rev-vdW-DF2 run on Ti(cyclo[CCHCHCHCH])Cl3 adsorbed on Si-terminated TiSi(210) (axes b < c < a) (remark: a bond is so stretched that an adsorbate may be little more than its pieces) finished: max. Ti-Cl bond length (adsorbate) = 2.38 Å
rev-vdW-DF2 run on Ti(cyclo[CCHCHCHCH])Cl3 adsorbed on N/Ti-terminated TiN(100) finished: max. Ti-Cl bond length (adsorbate) = 2.49 Å